- the gas-phase dissociation SnH2(py)⁻ → SnH(py)⁻ + H, py: pyridine: ωB97M-V//ωB97X-D3(BJ) (remark: not checked against measurements; a ground state's spin is unsure; spin-contaminated) E_diss at 0 K 2.69 eV